First-principles data

crystal, symmetry, system, theory, remark, result
ScNiBi2, "P4/nmm, No. 129", at p = 2 GPa, vdW-DF-cx, -, density of states within about 0.2 eV of the Fermi energy 0.628 states/eV per atom
NiBiNO, "P4/nmm, No. 129", at p = 12 GPa, N12, -, density of states within about 0.2 eV of the Fermi energy 0.261 states/eV per atom
HfVNi4Si4, "Cmmm, No. 65", -, HSE06 hybrid DFT, -, density of states within about 0.2 eV of the Fermi energy 0.260 states/eV per atom
Ir4HgGa3, P4/mmm, -, r2SCAN meta-GGA, -, density of states within about 0.2 eV of the Fermi energy 0.377 states/eV per atom
Mg2AuCu3, "R-3m, No. 166", -, DFT (PBEsol), -, density of states within about 0.2 eV of the Fermi energy 0.435 states/eV per atom
HfSnPtTe6, P3m1, at 4.5 GPa, r2SCAN+D3(BJ), -, density of states within about 0.2 eV of the Fermi energy 0.353 states/eV per atom
Ag2InBi3, "Amm2, No. 38", -, r2SCAN meta-GGA, -, density of states within about 0.2 eV of the Fermi energy 0.393 states/eV per atom
Ni2C, "P42/mnm, No. 136", -, OFR2, -, density of states within about 0.2 eV of the Fermi energy 0.369 states/eV per atom
ordered Ge1.5Si1.5C2, "R3m, No. 160", -, r2SCAN+rVV10, -, density of states within about 0.2 eV of the Fermi energy 0.203 states/eV per atom
Cr4Co2CAs, "P-3m1, No. 164", constrained to the Cr4Zn2CAs lattice, DFT-LDA, -, density of states within about 0.2 eV of the Fermi energy 1.227 states/eV per atom; largest atomic spin magnetic moment 0.000 μ_B
Fe2PtAl3, "P4/mmm, No. 123", "ε = +2% along [100], all other strain components zero", HSE06 hybrid DFT, -, density of states within about 0.2 eV of the Fermi energy 0.381 states/eV per atom; spin polarisation in the vicinity of the Fermi level -11.46 %; largest atomic spin magnetic moment 2.112 μ_B
NbPd2, "Immm, No. 71", "ε = +3% along [100], all other strain components zero", r2SCAN+D3(BJ)-ATM+SOC, -, density of states within about 0.2 eV of the Fermi energy 0.612 states/eV per atom; average v_F 5.169 10⁵ m/s
In5N3As2, "I4/mmm, No. 139", -, OFR2, -, density of states within about 0.2 eV of the Fermi energy 0.438 states/eV per atom
TaSiGe, "P3112, No. 151", -1.6% uniaxial deformation along [0001], HSE03, -, density of states within about 0.2 eV of the Fermi energy 0.292 states/eV per atom; strain energy 5.611 meV per atom; uniaxial stress σ (positive in tension) -7.612 GPa
W2TaSe6, "Cm, No. 8", constrained to the W2VSe6 lattice, r2SCAN+D3(BJ), -, density of states within about 0.2 eV of the Fermi energy 0.367 states/eV per atom
PtPd2NiGe4, "Pm, No. 6", +4.5% uniaxial deformation along [001], r2SCAN meta-GGA, -, density of states within about 0.2 eV of the Fermi energy 0.325 states/eV per atom; strain energy 11.42 meV per atom; uniaxial stress σ (positive in tension) 5.122 GPa
Lu3O, "P63/mcm, No. 193", -, MS-B86bl, -, density of states within about 0.2 eV of the Fermi energy 0.893 states/eV per atom
Al3O, "P6322, No. 182", -, r2SCAN meta-GGA, -, density of states within about 0.2 eV of the Fermi energy 0.276 states/eV per atom
HfGeW2Si2, "Amm2, No. 38", -, DFT (PBEsol), -, density of states within about 0.2 eV of the Fermi energy 0.456 states/eV per atom
Ta2Ag3, "I4/mmm, No. 139", -, DFT-LDA, -, density of states within about 0.2 eV of the Fermi energy 0.801 states/eV per atom
CrTi3C2N2, "P3m1, No. 156", constrained to the CrMo3C2N2 lattice, DFT (PBEsol), -, density of states within about 0.2 eV of the Fermi energy 0.439 states/eV per atom
CuHfN2, I41/amd, -, DFT (PBEsol), -, density of states within about 0.2 eV of the Fermi energy 0.418 states/eV per atom
MoC, "P-6m2, No. 187", constrained to the VC lattice, PBEsol+SOC, -, density of states within about 0.2 eV of the Fermi energy 0.198 states/eV per atom
Cu2NiSn, "P4/nmm, No. 129", -, vdW-DF-C09, doubtful: it relaxed to a cell whose proportions differ from the given one's by over 8%, density of states within about 0.2 eV of the Fermi energy 0.421 states/eV per atom